Within PBEsol, BN (F$\bar{4}$3m) (shear plane (111), shear direction [11$\bar{2}$], remaining stresses zero) (remark: the same calculation in r2SCAN missed its lab check) is found to have an ideal shear strength (first peak of the true stress) of 67.7 GPa. the gas-phase reaction AsCl2(hmds) → AsCl2 + hmds (hmds: bis(trimethylsilyl)amido) was studied in PBE0-D3(BJ), where its As-N distance to the leaving ligand in the reactant equals 1.807 Å, its total Wiberg-Mayer bond order to the leaving ligand equals 1.01, its relaxed force constant of the bond that breaks equals 342 N/m, its Bader charge on the leaving ligand in the reactant equals -0.41 e and its electronic dissociation energy to unrelaxed fragments equals 333 kJ/mol. Within rev-vdW-DF2, MoCl on B-precovered Mo(110) (23.2 B/nm²) (simulation cell of 1.12 nm² in the surface plane) is found to have a net Bader charge on the adsorbate of 0.67 e, a work function change on adsorption of -0.16 eV and a highest harmonic wavenumber of the adsorbate of 430 cm-1. a free-standing (110) film of 4 cation layers cut from tetragonal (P42/nmc) HfO2 (indexed on a 3.6 × 3.6 × 5.2 Å cell, with 2 H2O taken up on each face per 26 Å² cell) was studied in r2SCAN on r2SCAN+rVV10 geometries (remark: not checked against measurements), where its energy relative to the bulk monoclinic (P21/c) phase and free H2O at 0 K equals 32.4 meV per cation and its energy of the crystal that it was cut from relative to the bulk monoclinic (P21/c) phase equals 147.5 meV per cation. An O atom (bonded to 1 In and 2 Ga; to 2 In and 2 Ga without the defect; 3.44 Å from the defect) at interstitial H (charge -1; as a hydroxyl; nearest metals Ga at 2.3 Å, In at 2.7 Å, Ga at 2.9 Å, In at 2.9 Å and Ga at 2.9 Å) in amorphous In-Ga-Zn-O (In:Ga:Zn = 2:2:1) was studied in LAK on r2SCAN geometries (remark: such values missed their lab check; a learned potential made the glass; metals trap two of the electrons, and in HSE06 such forms are almost never as stable as charge +1), where its quadrupole coupling C_Q of ¹⁷O equals -3.47 MHz. Within RPBE//r2SCAN+rVV10, the removal of one surface atom as InF3(g) on hydroxyl-terminated bixbyite In$_2$O$_3$(111) (3.4 bridging OH nm⁻²) with an additional 3.4 HF nm⁻² adsorbed (lateral cell area of 1.78 nm²) (remark: not checked against measurements; a rebuilt layer, which a real surface needn't reach; an upper bound) is found to have a removal energy (at the easiest site found, with any ligands taken from the surface) of 3.12 eV. Ge (Fd-3m) (in biaxial tension in (100), equal strains in the plane, free along its normal) was studied in r²SCAN, where its strain energy (at 0.8% biaxial strain) equals 1.3 meV/atom, its strain energy (at 2% biaxial strain) equals 7.6 meV/atom, its strain energy (at 4% biaxial strain) equals 28.9 meV/atom, its strain energy (at 6% biaxial strain) equals 61.4 meV/atom, its strain energy (at 8% biaxial strain) equals 103.2 meV/atom and its strain energy (at 10% biaxial strain) equals 152.5 meV/atom. Within RPBE//rev-vdW-DF2, decomposition of adsorbed Sc(C$_2$H$_4$)I$_2$ to adsorbed ScI$_2$ and adsorbed C$_2$H$_4$ on Al/Sc-terminated Al$_3$Sc(111) (remark: this method puts whole depositions too far uphill) is found to have a reaction energy (each species adsorbed separately) of 0.03 eV.